Computed values

According to r2SCAN meta-GGA, BaAg2GaGe [P4/nmm, no. 129] has a plasma energy of 4.47 eV, a Fermi velocity vF (rms) of 5.94 ×10⁵ m/s, a ρ0 × λ of 15.5 ×10⁻¹⁶ Ω m², a ħω_p,min of 3.55 eV, an ωp,max of 4.87 eV and a resistivity–mean free path product along the best axis of 12.9 ×10⁻¹⁶ Ω m².
According to r2SCAN meta-GGA, MgPd3Ga2 [P4/mmm, no. 123] has a plasma energy of 6.80 eV, a Fermi velocity vF (rms) of 8.80 ×10⁵ m/s, a ρ0 × λ of 9.70 ×10⁻¹⁶ Ω m², a ħω_p,min of 6.12 eV, an ωp,max of 7.12 eV and a resistivity–mean free path product along the best axis of 8.50 ×10⁻¹⁶ Ω m².
At the r2SCAN meta-GGA level, Sc4MgZn3 [R-3m] shows a plasma energy of 3.28 eV, a Fermi velocity vF (rms) of 3.37 ×10⁵ m/s, a ρ0 × λ of 16.9 ×10⁻¹⁶ Ω m², a ħω_p,min of 3.22 eV, an ωp,max of 3.39 eV and a resistivity–mean free path product along the best axis of 16.1 ×10⁻¹⁶ Ω m².
According to r2SCAN+rVV10, La6InSb2Te3 [C2/m, no. 12] has a plasma energy of 2.30 eV, a Fermi velocity vF (rms) of 4.25 ×10⁵ m/s, a ρ0 × λ of 42.4 ×10⁻¹⁶ Ω m², a ħω_p,min of 2.05 eV, an ωp,max of 2.45 eV and a resistivity–mean free path product along the best axis of 38.2 ×10⁻¹⁶ Ω m².
At the r2SCAN meta-GGA level, YTiTaIr2 [I-4m2, no. 119] shows a plasma energy of 3.66 eV, a Fermi velocity vF (rms) of 3.91 ×10⁵ m/s, a ρ0 × λ of 15.0 ×10⁻¹⁶ Ω m², a ħω_p,min of 3.23 eV, an ωp,max of 3.86 eV and a resistivity–mean free path product along the best axis of 13.6 ×10⁻¹⁶ Ω m².
According to r2SCAN meta-GGA, MgMo2Si2 [P4/mbm, no. 127] has a plasma energy of 1.50 eV, a Fermi velocity vF (rms) of 3.05 ×10⁵ m/s, a ρ0 × λ of 72.8 ×10⁻¹⁶ Ω m², a ħω_p,min of 1.13 eV, an ωp,max of 2.04 eV and a resistivity–mean free path product along the best axis of 42.2 ×10⁻¹⁶ Ω m².
At the r2SCAN meta-GGA level, VAlAsO [P4/nmm] shows a plasma energy of 2.95 eV, a Fermi velocity vF (rms) of 3.42 ×10⁵ m/s, a ρ0 × λ of 21.7 ×10⁻¹⁶ Ω m², a ħω_p,min of 1.51 eV, an ωp,max of 3.45 eV and a resistivity–mean free path product along the best axis of 17.0 ×10⁻¹⁶ Ω m².
According to r2SCAN meta-GGA, Ag3Au5 [P-1, no. 2] has a plasma energy of 6.82 eV, a Fermi velocity vF (rms) of 11.0 ×10⁵ m/s, a ρ0 × λ of 12.2 ×10⁻¹⁶ Ω m², a ħω_p,min of 6.37 eV, an ωp,max of 7.25 eV and a resistivity–mean free path product along the best axis of 11.0 ×10⁻¹⁶ Ω m².
According to r2SCAN meta-GGA, LaRhPdGe2 [P4/nmm, no. 129] has a plasma energy of 4.10 eV, a Fermi velocity vF (rms) of 5.52 ×10⁵ m/s, a ρ0 × λ of 16.7 ×10⁻¹⁶ Ω m², a ħω_p,min of 2.03 eV, an ωp,max of 4.81 eV and a resistivity–mean free path product along the best axis of 12.1 ×10⁻¹⁶ Ω m².
According to r2SCAN meta-GGA, Ni6RhIr [P-6m2, no. 187] has a plasma energy of 5.01 eV, a Fermi velocity vF (rms) of 2.83 ×10⁵ m/s, a ρ0 × λ of 7.49 ×10⁻¹⁶ Ω m², a ħω_p,min of 4.84 eV, an ωp,max of 5.09 eV and a resistivity–mean free path product along the best axis of 6.79 ×10⁻¹⁶ Ω m².
At the r2SCAN+rVV10 level, Sn3Sb2Te [Fddd, no. 70] shows a plasma energy of 6.62 eV, a Fermi velocity vF (rms) of 9.87 ×10⁵ m/s, a ρ0 × λ of 11.9 ×10⁻¹⁶ Ω m², a ħω_p,min of 6.43 eV, an ωp,max of 6.73 eV and a resistivity–mean free path product along the best axis of 11.7 ×10⁻¹⁶ Ω m².
At the r2SCAN meta-GGA level, SrRhAl9 [P63/mmc, no. 194] shows a plasma energy of 3.98 eV, a Fermi velocity vF (rms) of 5.48 ×10⁵ m/s, a ρ0 × λ of 19.2 ×10⁻¹⁶ Ω m², a ħω_p,min of 3.97 eV, an ωp,max of 4.00 eV and a resistivity–mean free path product along the best axis of 19.0 ×10⁻¹⁶ Ω m².
At the r2SCAN meta-GGA level, La2Au7Zn12 [P-3, no. 147] shows a plasma energy of 4.17 eV, a Fermi velocity vF (rms) of 5.52 ×10⁵ m/s, a ρ0 × λ of 16.6 ×10⁻¹⁶ Ω m², a ħω_p,min of 3.38 eV, an ωp,max of 5.41 eV and a resistivity–mean free path product along the best axis of 9.82 ×10⁻¹⁶ Ω m².
According to r2SCAN+rVV10, La6ZnSb15 [Imm2, no. 44] has a plasma energy of 3.02 eV, a Fermi velocity vF (rms) of 5.93 ×10⁵ m/s, a ρ0 × λ of 36.2 ×10⁻¹⁶ Ω m², a ħω_p,min of 1.52 eV, an ωp,max of 3.63 eV and a resistivity–mean free path product along the best axis of 26.0 ×10⁻¹⁶ Ω m².
According to r2SCAN+rVV10, ordered Sr0.5Ca0.5Bi [P4/mmm, no. 123] has a plasma energy of 6.16 eV, a Fermi velocity vF (rms) of 11.7 ×10⁵ m/s, a ρ0 × λ of 15.5 ×10⁻¹⁶ Ω m², a ħω_p,min of 1.92 eV, an ωp,max of 7.42 eV and a resistivity–mean free path product along the best axis of 10.8 ×10⁻¹⁶ Ω m².
At the r2SCAN meta-GGA level, Zr3NiIrAuAl3 [P-6, no. 174] shows a plasma energy of 3.05 eV, a Fermi velocity vF (rms) of 5.00 ×10⁵ m/s, a ρ0 × λ of 27.6 ×10⁻¹⁶ Ω m², a ħω_p,min of 0.69 eV, an ωp,max of 5.18 eV and a resistivity–mean free path product along the best axis of 9.62 ×10⁻¹⁶ Ω m².
At the r2SCAN meta-GGA level, SrGaAl [P-6m2, no. 187] shows a plasma energy of 3.74 eV, a Fermi velocity vF (rms) of 5.79 ×10⁵ m/s, a ρ0 × λ of 21.5 ×10⁻¹⁶ Ω m², a ħω_p,min of 2.67 eV, an ωp,max of 4.18 eV and a resistivity–mean free path product along the best axis of 17.6 ×10⁻¹⁶ Ω m².
At the r2SCAN meta-GGA level, ZrRuAl2 [P4/mmm, no. 123] shows a plasma energy of 5.13 eV, a Fermi velocity vF (rms) of 4.77 ×10⁵ m/s, a ρ0 × λ of 9.71 ×10⁻¹⁶ Ω m², a ħω_p,min of 4.62 eV, an ωp,max of 5.36 eV and a resistivity–mean free path product along the best axis of 8.94 ×10⁻¹⁶ Ω m².
At the r2SCAN meta-GGA level, MgAuIn [P-62m, no. 189] shows a plasma energy of 6.33 eV, a Fermi velocity vF (rms) of 9.58 ×10⁵ m/s, a ρ0 × λ of 12.4 ×10⁻¹⁶ Ω m², a ħω_p,min of 6.19 eV, an ωp,max of 6.61 eV and a resistivity–mean free path product along the best axis of 11.7 ×10⁻¹⁶ Ω m².
According to r2SCAN meta-GGA, Mg3RhAg [Cmcm, no. 63] has a plasma energy of 5.66 eV, a Fermi velocity vF (rms) of 7.66 ×10⁵ m/s, a ρ0 × λ of 12.4 ×10⁻¹⁶ Ω m², a ħω_p,min of 4.67 eV, an ωp,max of 6.13 eV and a resistivity–mean free path product along the best axis of 10.1 ×10⁻¹⁶ Ω m².
According to r2SCAN meta-GGA, Sr11Mg2Si10 [C2/m, no. 12] has a plasma energy of 1.32 eV, a Fermi velocity vF (rms) of 3.64 ×10⁵ m/s, a ρ0 × λ of 110 ×10⁻¹⁶ Ω m², a ħω_p,min of 0.30 eV, an ωp,max of 2.14 eV and a resistivity–mean free path product along the best axis of 44.3 ×10⁻¹⁶ Ω m².
According to r2SCAN meta-GGA, Ba2In2Sn5 [P4/mmm] has a plasma energy of 5.18 eV, a Fermi velocity vF (rms) of 8.25 ×10⁵ m/s, a ρ0 × λ of 16.0 ×10⁻¹⁶ Ω m², a ħω_p,min of 4.07 eV, an ωp,max of 5.66 eV and a resistivity–mean free path product along the best axis of 14.1 ×10⁻¹⁶ Ω m².
According to r2SCAN meta-GGA, Y2GeS [I41/amd, no. 141] has a plasma energy of 1.94 eV, a Fermi velocity vF (rms) of 5.12 ×10⁵ m/s, a ρ0 × λ of 69.6 ×10⁻¹⁶ Ω m², a ħω_p,min of 1.92 eV, an ωp,max of 2.00 eV and a resistivity–mean free path product along the best axis of 65.5 ×10⁻¹⁶ Ω m².
According to r2SCAN meta-GGA, Sr2Au3InAl4 [P-4m2] has a plasma energy of 5.06 eV, a Fermi velocity vF (rms) of 7.20 ×10⁵ m/s, a ρ0 × λ of 14.3 ×10⁻¹⁶ Ω m², a ħω_p,min of 3.49 eV, an ωp,max of 5.68 eV and a resistivity–mean free path product along the best axis of 11.3 ×10⁻¹⁶ Ω m².
According to r2SCAN meta-GGA, Y5GaS5 [C2/m, no. 12] has a plasma energy of 1.11 eV, a Fermi velocity vF (rms) of 2.94 ×10⁵ m/s, a ρ0 × λ of 128 ×10⁻¹⁶ Ω m², a ħω_p,min of 0.98 eV, an ωp,max of 1.18 eV and a resistivity–mean free path product along the best axis of 116 ×10⁻¹⁶ Ω m².
At the r2SCAN meta-GGA level, ZrTiC [C2/m] shows a plasma energy of 3.36 eV, a Fermi velocity vF (rms) of 3.20 ×10⁵ m/s, a ρ0 × λ of 14.9 ×10⁻¹⁶ Ω m², a ħω_p,min of 2.50 eV, an ωp,max of 3.82 eV and a resistivity–mean free path product along the best axis of 11.8 ×10⁻¹⁶ Ω m².
According to r2SCAN+rVV10, Sr6AuN [C2/m, no. 12] has a plasma energy of 2.16 eV, a Fermi velocity vF (rms) of 3.31 ×10⁵ m/s, a ρ0 × λ of 37.0 ×10⁻¹⁶ Ω m², a ħω_p,min of 1.82 eV, an ωp,max of 2.56 eV and a resistivity–mean free path product along the best axis of 27.2 ×10⁻¹⁶ Ω m².
At the r2SCAN meta-GGA level, CrZrSe3 [R-3, no. 148] shows a plasma energy of 1.61 eV, a Fermi velocity vF (rms) of 2.98 ×10⁵ m/s, a ρ0 × λ of 60.8 ×10⁻¹⁶ Ω m², a ħω_p,min of 1.53 eV, an ωp,max of 1.75 eV and a resistivity–mean free path product along the best axis of 54.3 ×10⁻¹⁶ Ω m².
At the r2SCAN meta-GGA level, TiW [P4/nmm, no. 129] shows a plasma energy of 5.17 eV, a Fermi velocity vF (rms) of 4.42 ×10⁵ m/s, a ρ0 × λ of 8.79 ×10⁻¹⁶ Ω m², a ħω_p,min of 4.27 eV, an ωp,max of 5.56 eV and a resistivity–mean free path product along the best axis of 7.72 ×10⁻¹⁶ Ω m².
At the r2SCAN meta-GGA level, FeTa4S8 [P63/mmc] shows a plasma energy of 1.74 eV, a Fermi velocity vF (rms) of 2.40 ×10⁵ m/s, a ρ0 × λ of 41.1 ×10⁻¹⁶ Ω m², a ħω_p,min of 1.41 eV, an ωp,max of 1.89 eV and a resistivity–mean free path product along the best axis of 34.8 ×10⁻¹⁶ Ω m².
At the r2SCAN meta-GGA level, EuPt2H6 [P4/mmm, no. 123] shows a plasma energy of 5.47 eV, a Fermi velocity vF (rms) of 6.88 ×10⁵ m/s, a ρ0 × λ of 12.2 ×10⁻¹⁶ Ω m², a ħω_p,min of 5.02 eV, an ωp,max of 5.68 eV and a resistivity–mean free path product along the best axis of 11.9 ×10⁻¹⁶ Ω m².
At the r2SCAN meta-GGA level, FeRu3 [Pmmn] shows a plasma energy of 4.06 eV, a Fermi velocity vF (rms) of 3.24 ×10⁵ m/s, a ρ0 × λ of 10.4 ×10⁻¹⁶ Ω m², a ħω_p,min of 3.26 eV, an ωp,max of 4.63 eV and a resistivity–mean free path product along the best axis of 7.85 ×10⁻¹⁶ Ω m².